Computed values

According to r²SCAN, an O atom (bonded to 3 Zn at 1.81 to 1.94 Å) in a-In–Ga–Zn–O with cation ratio In:Ga:Zn = 2:1:3 (pristine, quenched model 5) (remark: such values missed their lab check; a learned potential made the glass) has an oxygen-17 quadrupolar coupling C_Q of 4.85 MHz and an EFG asymmetry parameter η of 0.33. According to r²SCAN, an O atom (bonded to 3 Ga at 1.85 to 1.92 Å) in a-In–Ga–Zn–O with cation ratio In:Ga:Zn = 2:3:1 (pristine, quenched model 7) (remark: such values missed their lab check; a learned potential made the glass) has an oxygen-17 quadrupolar coupling C_Q of 6.22 MHz and an EFG asymmetry parameter η of 0.09. According to LAK on r2SCAN geometries, an O atom (bonded to 3 Ga; 1.59 Å from the defect) at interstitial H (charge +1; as a hydroxyl; nearest metals Ga at 2.3 Å, Ga at 2.5 Å, Ga at 2.6 Å, Ga at 3.0 Å and Ga at 3.2 Å) in amorphous In-Ga oxide (In:Ga = 1:5) (remark: such values missed their lab check; a learned potential made the glass) has an oxygen-17 quadrupolar coupling C_Q of 2.76 MHz. According to r²SCAN, an O atom (bonded to 3 Ga at 1.82 to 1.93 Å) (the higher in coupling of 2 such) in amorphous Ga2O3 (pristine, quenched model 7) (remark: such values missed their lab check; a learned potential made the glass) has an oxygen-17 quadrupolar coupling C_Q of 6.16 MHz and an EFG asymmetry parameter η of 0.46. At the HSE06 on r2SCAN geometries level, an O atom (neighbours In at 2.12 Å (which has 5 O), In at 2.18 Å (5 O), In at 2.19 Å (5 O), In at 2.23 Å (6 O); 2.71 Å from the defect) at an O vacancy (charge +2; the missing O was bonded to 2 In, 1 Ga and 1 Zn; nearest metals In at 2.3 Å, In at 2.5 Å, Ga at 2.5 Å, Zn at 2.5 Å and In at 3.3 Å) in a-In–Ga–Zn–O with cation ratio In:Ga:Zn = 1:2:1 (remark: such values missed their lab check; a learned potential made the glass) shows an oxygen-17 quadrupolar coupling C_Q of -1.31 MHz and an EFG asymmetry parameter η of 0.23. At the HSE06 on r2SCAN geometries level, an O atom (bonded to 2 In and 1 Ga at 1.86 to 2.12 Å) in a-In–Ga–Zn–O with cation ratio In:Ga:Zn = 3:2:1 (pristine, quenched model 7) (remark: such values missed their lab check; a learned potential made the glass) shows an oxygen-17 quadrupolar coupling C_Q of 6.08 MHz. According to HSE06 on r2SCAN geometries, an O atom (bonded to 2 In and 2 Zn; 3.31 Å from the defect) at an O vacancy (charge +2; the missing O was bonded to 1 In and 3 Zn; nearest metals Zn at 1.6 Å, Zn at 2.2 Å, Zn at 2.2 Å, In at 3.2 Å and In at 3.3 Å) in amorphous In-Zn oxide (In:Zn = 1:2) (remark: such values missed their lab check; a learned potential made the glass; includes a lasting rearrangement of the glass) has an oxygen-17 quadrupolar coupling C_Q of 2.19 MHz. According to LAK on r2SCAN geometries, an O atom (bonded to 3 Ga; 3.69 Å from the defect) at interstitial H (charge -1; as H on metal; nearest metals Ga at 1.7 Å, Ga at 2.0 Å, In at 3.1 Å, In at 3.1 Å and In at 3.3 Å) in amorphous indium gallium oxide with an atomic In:Ga ratio of 1:1 (remark: such values missed their lab check; a learned potential made the glass; usually not the lowest form at this charge) has an oxygen-17 quadrupolar coupling C_Q of 4.71 MHz. At the r²SCAN level, an O atom (bonded to 3 In and 1 Ga; 3.99 Å from the defect) (the higher in coupling of 2 such) at interstitial H (charge -1; as H on metal; nearest metals Ga at 1.6 Å, In at 2.5 Å, In at 2.8 Å, In at 3.0 Å and Ga at 3.2 Å) in amorphous indium gallium oxide with an atomic In:Ga ratio of 2:1 (remark: such values missed their lab check; a learned potential made the glass; usually not the lowest form at this charge) shows an oxygen-17 quadrupolar coupling C_Q of 3.34 MHz and an EFG asymmetry parameter η of 0.48. According to HSE06 on r2SCAN geometries, an O atom (bonded to 3 In and 1 Zn; 3.07 Å from the defect) at an O vacancy holding one H (charge +1; as H on metal; the missing O was bonded to 3 In and 1 Zn; nearest metals In at 2.1 Å, In at 2.2 Å, Zn at 2.2 Å, In at 2.4 Å and Ga at 2.9 Å) in a-In–Ga–Zn–O with cation ratio In:Ga:Zn = 3:1:1 (remark: such values missed their lab check; a learned potential made the glass; the sign means little, as η is near 1) has an oxygen-17 quadrupolar coupling C_Q of 2.28 MHz. At the r²SCAN level, an O atom (bonded to 2 In and 3 Zn; 3.88 Å from the defect) at an O vacancy holding two H (charge 0; as two H on metals; the missing O was bonded to 2 In and 2 Zn; nearest metals Zn at 1.9 Å, In at 2.2 Å, In at 2.5 Å, Zn at 2.7 Å and Zn at 3.6 Å) in amorphous indium zinc oxide with an atomic In:Zn ratio of 1:5 (remark: such values missed their lab check; a learned potential made the glass) shows an oxygen-17 quadrupolar coupling C_Q of -1.33 MHz and an EFG asymmetry parameter η of 0.54. At the HSE06 on r2SCAN geometries level, an O atom (bonded to 1 Ga and 3 Zn at 1.90 to 2.18 Å) in amorphous gallium zinc oxide with an atomic Ga:Zn ratio of 1:5 (pristine, quenched model 7) (remark: such values missed their lab check; a learned potential made the glass) shows an oxygen-17 quadrupolar coupling C_Q of -4.16 MHz. At the HSE06 on r2SCAN geometries level, an O atom (bonded to 3 Ga; 3.18 Å from the defect) at interstitial H (charge -1; as a hydroxyl; nearest metals Ga at 2.2 Å, Zn at 2.5 Å, Ga at 2.5 Å, Ga at 2.7 Å and Ga at 3.1 Å) in amorphous Ga-Zn oxide (Ga:Zn = 5:1) (remark: such values missed their lab check; a learned potential made the glass; metals trap two of the electrons; includes a lasting rearrangement of the glass) shows an oxygen-17 quadrupolar coupling C_Q of 5.62 MHz. According to HSE06 on r2SCAN geometries, an O atom (bonded to 1 In and 3 Ga; 3.93 Å from the defect) at an O vacancy with one H 3.6 Å away (charge -1; as H on metal; the missing O was bonded to 1 In and 2 Ga; the metals nearest to the vacant site are In at 1.5 Å, Ga at 1.7 Å, In at 2.5 Å, Ga at 3.0 Å and Ga at 3.3 Å) in amorphous indium gallium oxide with an atomic In:Ga ratio of 1:2 (remark: such values missed their lab check; a learned potential made the glass; metals trap two of the electrons, and in HSE06 such forms are almost never as stable as charge +1) has an oxygen-17 quadrupolar coupling C_Q of 2.77 MHz. According to HSE06 on r2SCAN geometries, an O atom (bonded to 1 Ga and 2 Zn; 3.72 Å from the defect) at interstitial H (charge +1; as a hydroxyl; nearest metals Zn at 2.3 Å, Ga at 2.3 Å, Zn at 2.4 Å, Ga at 2.6 Å and Ga at 2.6 Å) in amorphous Ga-Zn oxide (Ga:Zn = 1:1) (remark: such values missed their lab check; a learned potential made the glass) has an oxygen-17 quadrupolar coupling C_Q of 5.55 MHz. According to r²SCAN, an O atom (bonded to 2 In and 1 Ga; 3.54 Å from the defect) at interstitial H (charge +1; as a hydroxyl; nearest metals Ga at 2.4 Å, Ga at 2.5 Å, Ga at 2.5 Å, Zn at 2.6 Å and In at 3.1 Å) in a-In–Ga–Zn–O with cation ratio In:Ga:Zn = 1:3:2 (remark: such values missed their lab check; a learned potential made the glass) has an oxygen-17 quadrupolar coupling C_Q of 4.91 MHz and an EFG asymmetry parameter η of 0.48. According to LAK on r2SCAN geometries, an O atom (bonded to 2 In and 2 Zn; 3.70 Å from the defect) at an O vacancy (charge 0; the missing O was bonded to 2 In and 1 Zn; nearest metals In at 2.0 Å, In at 2.1 Å, Zn at 2.6 Å, Zn at 2.8 Å and Zn at 3.4 Å) in amorphous indium zinc oxide with an atomic In:Zn ratio of 1:3 (remark: such values missed their lab check; a learned potential made the glass; it may ionize in a larger cell) has an oxygen-17 quadrupolar coupling C_Q of 1.44 MHz. According to HSE06 on r2SCAN geometries, an O atom (bonded to 1 In and 3 Zn; 3.01 Å from the defect) at an O vacancy holding two H (charge +2; as one H on metal and a hydroxyl; the missing O was bonded to 1 Ga and 3 Zn; nearest metals Ga at 1.6 Å, Zn at 2.1 Å, Zn at 2.1 Å, Zn at 2.6 Å and In at 3.4 Å) in a-In–Ga–Zn–O with cation ratio In:Ga:Zn = 1:3:6 (remark: such values missed their lab check; a learned potential made the glass) has an oxygen-17 quadrupolar coupling C_Q of 2.32 MHz. At the r²SCAN level, an O atom (bonded to 3 In and 1 Ga; 3.46 Å from the defect) at an O vacancy holding two H (charge 0; as two H on metals; the missing O was bonded to 2 Ga and 1 Zn; nearest metals Ga at 1.6 Å, Ga at 2.1 Å, Zn at 2.1 Å, Ga at 3.2 Å and In at 3.5 Å) in a-In–Ga–Zn–O with cation ratio In:Ga:Zn = 10:1:1 (remark: such values missed their lab check; a learned potential made the glass; includes a lasting rearrangement of the glass) shows an oxygen-17 quadrupolar coupling C_Q of 3.54 MHz and an EFG asymmetry parameter η of 0.48. According to LAK on r2SCAN geometries, an O atom (bonded to 3 Ga; 2.52 Å from the defect) at an O vacancy holding one H (charge -1; as H on metal; the missing O was bonded to 1 In, 1 Ga and 1 Zn; nearest metals Zn at 2.2 Å, Ga at 2.2 Å, In at 2.5 Å, Ga at 2.8 Å and Zn at 3.1 Å) in a-In–Ga–Zn–O with cation ratio In:Ga:Zn = 1:4:1 (remark: such values missed their lab check; a learned potential made the glass; it may ionize in a larger cell; metals trap two of the electrons, and in HSE06 such forms are almost never as stable as charge +1) has an oxygen-17 quadrupolar coupling C_Q of 4.46 MHz. According to HSE06 on r2SCAN geometries, an O atom (bonded to 1 In, 1 Ga and 1 Zn; to 1 In, 1 Ga and 2 Zn without the defect; 3.29 Å from the defect) at an O vacancy holding one H (charge +1; as H on metal; the missing O was bonded to 3 In; nearest metals In at 2.1 Å, In at 2.3 Å, In at 2.5 Å, In at 3.1 Å and In at 3.2 Å) in amorphous In-Ga-Zn oxide (In:Ga:Zn = 4:1:1) (remark: such values missed their lab check; a learned potential made the glass) has an oxygen-17 quadrupolar coupling C_Q of -3.19 MHz. According to LAK on r2SCAN geometries, an O atom (bonded to 3 In; 2.61 Å from the defect) at two interstitial H from a split H2 (charge 0; as one H on metal and a hydroxyl; the metals nearest to either H are In at 1.8 Å, Zn at 2.3 Å, In at 2.6 Å, In at 2.8 Å and In at 3.2 Å) in amorphous indium zinc oxide with an atomic In:Zn ratio of 5:1 (remark: such values missed their lab check; a learned potential made the glass) has an oxygen-17 quadrupolar coupling C_Q of 4.19 MHz. At the HSE06 on r2SCAN geometries level, an O atom (bonded to 2 Ga and 1 Zn at 1.81 to 1.94 Å) in amorphous gallium zinc oxide with an atomic Ga:Zn ratio of 2:1 (pristine, quenched model 5) (remark: such values missed their lab check; a learned potential made the glass) shows an oxygen-17 quadrupolar coupling C_Q of 5.19 MHz. At the r²SCAN level, an O atom (bonded to 2 In and 2 Zn; 3.32 Å from the defect) at an O vacancy (charge +2; the missing O was bonded to 4 In; nearest metals In at 2.1 Å, In at 2.3 Å, In at 2.5 Å, In at 2.6 Å and In at 3.3 Å) in amorphous indium zinc oxide with an atomic In:Zn ratio of 2:1 (remark: such values missed their lab check; a learned potential made the glass) shows an oxygen-17 quadrupolar coupling C_Q of 2.79 MHz and an EFG asymmetry parameter η of 0.60. At the HSE06 on r2SCAN geometries level, an O atom (bonded to 2 In and 2 Zn at 1.89 to 2.33 Å) in a-In–Ga–Zn–O with cation ratio In:Ga:Zn = 2:1:1 (pristine, quenched model 8) (remark: such values missed their lab check; a learned potential made the glass) shows an oxygen-17 quadrupolar coupling C_Q of 3.71 MHz. At the HSE06 on r2SCAN geometries level, an O atom (bonded to 1 In and 3 Zn; 3.10 Å from the defect) at an O vacancy (charge +2; the missing O was bonded to 4 Zn; nearest metals Zn at 2.5 Å, Zn at 2.6 Å, Zn at 2.6 Å, Zn at 2.9 Å and Zn at 3.0 Å) in a-In–Ga–Zn–O with cation ratio In:Ga:Zn = 5:1:6 (remark: such values missed their lab check; a learned potential made the glass) shows an oxygen-17 quadrupolar coupling C_Q of -1.37 MHz. According to LAK on r2SCAN geometries, an O atom (bonded to 2 In and 2 Zn; 3.58 Å from the defect) at interstitial H (charge +1; as a hydroxyl; nearest metals In at 2.6 Å, In at 2.6 Å, In at 2.8 Å, Zn at 2.9 Å and Zn at 3.1 Å) in amorphous indium zinc oxide with an atomic In:Zn ratio of 1:1 (remark: such values missed their lab check; a learned potential made the glass) has an oxygen-17 quadrupolar coupling C_Q of -2.61 MHz. According to LAK on r2SCAN geometries, an O atom (bonded to 1 Ga and 3 Zn; 3.52 Å from the defect) at an O vacancy (charge +2; the missing O was bonded to 1 Ga and 2 Zn; nearest metals Zn at 1.8 Å, Ga at 1.9 Å, Zn at 2.2 Å, Ga at 3.1 Å and Zn at 3.4 Å) in amorphous gallium zinc oxide with an atomic Ga:Zn ratio of 1:2 (remark: such values missed their lab check; a learned potential made the glass; includes a lasting rearrangement of the glass) has an oxygen-17 quadrupolar coupling C_Q of 3.33 MHz. At the r²SCAN level, an O atom (of a hydroxyl; neighbours Zn at 2.03 Å (which has 4 O), Zn at 2.07 Å (5 O), In at 2.35 Å (6 O); H at 0.970 Å; 0.97 Å from the defect) at interstitial H (charge +1; as a hydroxyl; nearest metals In at 2.5 Å, Zn at 2.5 Å, Zn at 2.5 Å, Ga at 2.8 Å and Zn at 3.1 Å) in amorphous InGaZnO4 (remark: such values missed their lab check; a learned potential made the glass) shows an oxygen-17 quadrupolar coupling C_Q of -6.01 MHz and an EFG asymmetry parameter η of 0.33. According to r²SCAN, an O atom (bonded to 1 In, 1 Ga and 2 Zn; to 1 In, 1 Ga and 1 Zn without the defect; 3.52 Å from the defect) at an O vacancy (charge 0; the missing O was bonded to 4 In; nearest metals In at 2.0 Å, In at 2.1 Å, In at 2.2 Å, In at 2.6 Å and Ga at 3.5 Å) in a-In–Ga–Zn–O with cation ratio In:Ga:Zn = 3:1:2 (remark: such values missed their lab check; a learned potential made the glass; includes a lasting rearrangement of the glass) has an oxygen-17 quadrupolar coupling C_Q of 2.46 MHz and an EFG asymmetry parameter η of 0.87.